Q: What does WC give for a (10-10) film of strontium (about 11 Å thick, with Pb for the outermost Sr) (remark: doubtful: the average over energy may be far from the value at the Fermi level itself, and can even change the other way)?
A: The density of electronic states g(E) within roughly 0.2 eV on either side of the Fermi level is 1.105 states/eV per atom.

Task: estimate the PW91 result for the tetragonal RuCoAl2 (110) surface (#123) (6.2 Å film).
Answer: density of electronic states g(E) within roughly 0.2 eV on either side of the Fermi level 1.050 states/eV per atom

Task: estimate the GGA-PBE result for orthorhombic TaWMo (#42).
Answer: density of electronic states g(E) within roughly 0.2 eV on either side of the Fermi level 0.490 states/eV per atom and average electron speed at the Fermi level 7.353 10⁵ m/s

Q: What does optB86b-vdW give for a (100) film of IrSi (about 8 Å thick, with C for the outermost Si) (remark: doubtful)?
A: The density of electronic states g(E) within roughly 0.2 eV on either side of the Fermi level is 0.414 states/eV per atom.

Q: What does GGA-PBE give for the rhombohedral BaPb3 (0001) surface (#166) (22.6 Å film)?
A: The density of electronic states g(E) within roughly 0.2 eV on either side of the Fermi level is 0.490 states/eV per atom.

Task: estimate the r2SCAN+rVV10 result for the orthorhombic V2Cl (001) surface (#21) (23.0 Å film).
Answer: density of electronic states g(E) within roughly 0.2 eV on either side of the Fermi level 1.220 states/eV per atom

Task: estimate the WC result for the (111) surface of L12 Fe3Pt (Pm-3m) (8.5 Å film).
Answer: density of electronic states g(E) within roughly 0.2 eV on either side of the Fermi level 1.234 states/eV per atom, spin polarization around the Fermi energy -55.23 % and largest local spin magnetic moment μ_spin 2.796 Bohr magnetons

Task: estimate the GGA-PBEsol result for the 1H-CaAlSi (11-20) surface (4.2 Å film).
Answer: density of electronic states g(E) within roughly 0.2 eV on either side of the Fermi level 1.149 states/eV per atom

Q: What does vdW-DF give for TaVO4 (Cmmm)?
A: The density of electronic states g(E) within roughly 0.2 eV on either side of the Fermi level is 0.504 states/eV per atom, the spin polarization around the Fermi energy is 91.38 % and the largest local spin magnetic moment μ_spin is 1.713 Bohr magnetons.

Q: What does LDA (VWN) give for the orthorhombic PtNiAl2 (110) surface (#47) (10.6 Å film) (remark: doubtful)?
A: The density of electronic states g(E) within roughly 0.2 eV on either side of the Fermi level is 0.419 states/eV per atom.

Q: What does GGA-PBEsol give for the (10-10) surface of Li3YBi2 (P-3m1) (4.0 Å film) (remark: doubtful)?
A: The density of electronic states g(E) within roughly 0.2 eV on either side of the Fermi level is 0.376 states/eV per atom.

Task: estimate the rev-vdW-DF2 result for the (100) surface of CeNi2B2C (I4/mmm) (5.4 Å film).
Answer: density of electronic states g(E) within roughly 0.2 eV on either side of the Fermi level 1.289 states/eV per atom, spin polarization around the Fermi energy 47.98 % and largest local spin magnetic moment μ_spin 0.819 Bohr magnetons

Q: What does GGA-PBEsol give for the body-centered cubic gold (111) surface (17.8 Å film)?
A: The density of electronic states g(E) within roughly 0.2 eV on either side of the Fermi level is 0.305 states/eV per atom.

Task: estimate the r²SCAN result for RuNiGe4 (R-3m).
Answer: density of electronic states g(E) within roughly 0.2 eV on either side of the Fermi level 0.431 states/eV per atom

Q: What does GGA-PBE give for the tetragonal RhCuAl4 (100) surface (#97) (11.9 Å film)?
A: The density of electronic states g(E) within roughly 0.2 eV on either side of the Fermi level is 0.448 states/eV per atom.

Q: What does DFT-LDA give for the tetragonal CaFe2PAs (100) surface (#107) (5.9 Å film) (remark: doubtful)?
A: The density of electronic states g(E) within roughly 0.2 eV on either side of the Fermi level is 0.988 states/eV per atom.

Task: estimate the PBE+D3 result for the CsCl-type LiAg (110) surface (#221) (4.4 Å film) (remark: doubtful).
Answer: density of electronic states g(E) within roughly 0.2 eV on either side of the Fermi level 0.309 states/eV per atom

Task: estimate the GGA-PBE result for the orthorhombic ordered Hf0.5Zr0.5As2 (100) surface (#31) (3.6 Å film).
Answer: density of electronic states g(E) within roughly 0.2 eV on either side of the Fermi level 0.237 states/eV per atom

Q: What does vdW-DF-C09 give for the (100) surface of AgIn (C2/m) (12.2 Å film) (remark: doubtful)?
A: The density of electronic states g(E) within roughly 0.2 eV on either side of the Fermi level is 0.324 states/eV per atom.

Q: What does r²SCAN give for the hexagonal vanadium digermanide (0001) surface (#180) (10.9 Å film)?
A: The density of electronic states g(E) within roughly 0.2 eV on either side of the Fermi level is 0.572 states/eV per atom, the spin polarization around the Fermi energy is 8.28 % and the largest local spin magnetic moment μ_spin is 1.875 Bohr magnetons.

Q: What does r²SCAN give for the monoclinic Au5CuSn6 (100) surface (#12) (13.2 Å film)?
A: The density of electronic states g(E) within roughly 0.2 eV on either side of the Fermi level is 0.399 states/eV per atom.

Q: What does GGA-PBE give for the hexagonal zirconium mononitride (10-10) surface (#194) (11.0 Å film)?
A: The density of electronic states g(E) within roughly 0.2 eV on either side of the Fermi level is 0.405 states/eV per atom.

Q: What does PBE+D3(BJ) give for the (001) surface of Cu (Fm-3m) (14.5 Å film)?
A: The density of electronic states g(E) within roughly 0.2 eV on either side of the Fermi level is 0.328 states/eV per atom.

Q: What does GGA-PBE give for tetragonal ZrAlC2 (#123)?
A: The density of electronic states g(E) within roughly 0.2 eV on either side of the Fermi level is 0.600 states/eV per atom and the average electron speed at the Fermi level is 4.499 10⁵ m/s.

Q: What does GGA-PBE give for Zr2BC (R-3m)?
A: The density of electronic states g(E) within roughly 0.2 eV on either side of the Fermi level is 0.431 states/eV per atom and the average electron speed at the Fermi level is 5.504 10⁵ m/s.

Q: What does DFT-LDA give for tetragonal dinickel boride (#140)?
A: The density of electronic states g(E) within roughly 0.2 eV on either side of the Fermi level is 0.627 states/eV per atom.

Task: estimate the DFT-LDA result for monoclinic ZrVNi4 (#12).
Answer: density of electronic states g(E) within roughly 0.2 eV on either side of the Fermi level 0.610 states/eV per atom

Task: estimate the optB88-vdW result for TaMoSe4 (Cm).
Answer: density of electronic states g(E) within roughly 0.2 eV on either side of the Fermi level 0.553 states/eV per atom

Task: estimate the r²SCAN result for a (001) film of Te (about 10 Å thick, with Se for the outermost Te) (remark: doubtful).
Answer: density of electronic states g(E) within roughly 0.2 eV on either side of the Fermi level 0.717 states/eV per atom

Task: estimate the GGA-PBE result for the tetragonal TiCu (110) surface (#123) (7.4 Å film).
Answer: density of electronic states g(E) within roughly 0.2 eV on either side of the Fermi level 1.513 states/eV per atom

Q: What does r²SCAN give for the (10-10) surface of Zr2InC MAX phase (P63/mmc) (5.8 Å film)?
A: The density of electronic states g(E) within roughly 0.2 eV on either side of the Fermi level is 0.752 states/eV per atom.

Q: What does DFT-LDA give for orthorhombic CoCuSi2 (#26)?
A: The density of electronic states g(E) within roughly 0.2 eV on either side of the Fermi level is 0.319 states/eV per atom.